DFT results

Within rev-vdW-DF2, Si at a subsurface interstitial site of Cu(100) (1.7 Si nm⁻², minimum-energy site for 2.15 Å ≤ depth ≤ 4.3 Å) (remark: this method missed its lab check on pure metals; metastable, as a structure with a displaced host atom lies over 1 eV lower) is found to have an absorption energy (Si taken from solid Si, negative if exothermic) of 2.49 eV and an energy relative to the adsorbed state Si* of 2.46 eV. interstitial F beneath the mixed Ru/Si-terminated (110) surface of CsCl-type RuSi (1.4 F nm⁻², minimum-energy site for 2.15 Å ≤ depth ≤ 4.3 Å) was studied in RPBE on rescaled rev-vdW-DF2 geometries (remark: the same calculation in rev-vdW-DF2 missed its lab check on pure metals), where its reaction energy for HF(g) → F(absorbed) + ½ H2(g) (negative if exothermic) equals 4.55 eV and its energy relative to the adsorbed state F* equals 5.27 eV. Within rev-vdW-DF2, MnP-type RhSi(011), Si termination, with B in a subsurface interstitial site (axis order b < a < c, 1.3 nm⁻² of B, most stable site (depth ≤ 2.15 Å)) (remark: this method missed its lab check on pure metals; metastable, as a structure with a displaced host atom lies lower) is found to have a ΔE_abs for BH3(g) → B(abs) + 3/2 H2(g) (negative if exothermic) of -0.11 eV and an energy relative to the adsorbed state B* of -0.03 eV. subsurface O interstitial in Si/Ti-terminated C54-TiSi2(131) (a < b < c, areal density 1.4 O nm⁻², lowest-energy site between 2.15 and 4.3 Å deep) was studied in BEEF-vdW on rescaled rev-vdW-DF2 geometries (remark: the same calculation in rev-vdW-DF2 missed its lab check on pure metals), where its energy of absorption of oxygen with respect to gaseous H2O minus H2 (negative when exothermic) equals 1.18 eV and its energy relative to the adsorbed state O* equals 2.99 eV. F at a subsurface interstitial site of the Co/Si-terminated CoSi(100) surface (1.3 F atoms/nm², lowest-energy site within 2.15 Å below the surface) was studied in r2SCAN+rVV10 on rescaled rev-vdW-DF2 geometries (remark: the same calculation in rev-vdW-DF2 missed its lab check on pure metals; the slab may have a lower magnetic state; the clean slab may be magnetic), where its reaction energy for HF(g) → F(absorbed) + ½ H2(g) (negative if exothermic) equals 4.05 eV. subsurface interstitial S under the Pd(100) surface (1.6 S atoms/nm², most stable site 2.15 to 4.3 Å deep) was studied in r2SCAN+rVV10 on rescaled rev-vdW-DF2 geometries (remark: the same calculation in rev-vdW-DF2 missed its lab check on pure metals), where its energy of absorption of sulfur with respect to gaseous H2S minus H2 (negative when exothermic) equals 0.03 eV and its energy relative to the adsorbed state S* equals 2.68 eV. N at a subsurface interstitial site of Ti(0001) (1.9 N atoms/nm², lowest-energy site within 2.15 Å below the surface) was studied in rev-vdW-DF2 (remark: this method missed its lab check on pure metals; magnetic, but relaxed without spin), where its ΔE_abs for NH3(g) → N(abs) + 3/2 H2(g) (negative if exothermic) equals -2.77 eV and its energy relative to the adsorbed state N* equals -0.51 eV. Within rev-vdW-DF2, interstitial O in the subsurface region of the Si-terminated h-MoSi2(10-11) surface (1.4 O atoms/nm², lowest-energy site within 2.15 Å below the surface) (remark: this method missed its lab check on pure metals; a host atom moved far off its site) is found to have an energy of absorption of oxygen with respect to gaseous H2O minus H2 (negative when exothermic) of 1.29 eV and an energy relative to the adsorbed state O* of 2.35 eV. subsurface interstitial O under the Sc-terminated ScSi(010) surface (axes c < a < b, 1.7 O atoms/nm², most stable site up to 2.15 Å deep) was studied in RPBE on rescaled rev-vdW-DF2 geometries (remark: the same calculation in rev-vdW-DF2 missed its lab check on pure metals; run without spin, though it may be magnetic), where its energy of absorption of oxygen with respect to gaseous H2O minus H2 (negative when exothermic) equals -0.02 eV and its energy relative to the adsorbed state O* equals 1.20 eV. subsurface F_i in IrSi(011) (Si termination) (axis order b < a < c, 1.3 nm⁻² of F, most stable site (depth ≤ 2.15 Å)) was studied in rev-vdW-DF2 (remark: this method missed its lab check on pure metals; a host atom moved far off its site), where its reaction energy for HF(g) → F(absorbed) + ½ H2(g) (negative if exothermic) equals 2.46 eV and its energy relative to the adsorbed state F* equals 4.09 eV. Within RPBE on rescaled rev-vdW-DF2 geometries, interstitial B in the subsurface of ferromagnetic Ni(111) (2.1 B nm⁻², minimum-energy site for 2.15 Å ≤ depth ≤ 4.3 Å) (remark: the same calculation in rev-vdW-DF2 missed its lab check on pure metals) is found to have a ΔE_abs for BH3(g) → B(abs) + 3/2 H2(g) (negative if exothermic) of -0.61 eV and an energy relative to the adsorbed state B* of -0.36 eV. C at a subsurface interstitial site of Mo(111) (1.9 C atoms/nm², lowest-energy site within 2.15 Å below the surface) was studied in BEEF-vdW on rescaled rev-vdW-DF2 geometries (remark: the same calculation in rev-vdW-DF2 missed its lab check on pure metals), where its energy change on absorbing C from CH4(g) and releasing 2 H2(g) (negative if energetically favourable) equals 2.19 eV and its energy relative to the adsorbed state C* equals 0.92 eV. subsurface H_i in Al3Ta(110) (Al termination) (1.4 H nm⁻², minimum-energy site for 2.15 Å ≤ depth ≤ 5 Å) was studied in RPBE on rescaled rev-vdW-DF2 geometries (remark: the same calculation in rev-vdW-DF2 missed its lab check on pure metals), where its dissolution energy of hydrogen (reference: 0.5 H2 gas, negative means exothermic) equals 0.63 eV and its energy relative to the adsorbed state H* equals 0.47 eV. S at a subsurface interstitial site of W(100) (1.2 S nm⁻², minimum-energy site for 2.15 Å ≤ depth ≤ 4.3 Å) was studied in rev-vdW-DF2 (remark: this method missed its lab check on pure metals; a host atom moved far off its site), where its energy of absorption of sulfur with respect to gaseous H2S minus H2 (negative when exothermic) equals 2.65 eV and its energy relative to the adsorbed state S* equals 5.84 eV.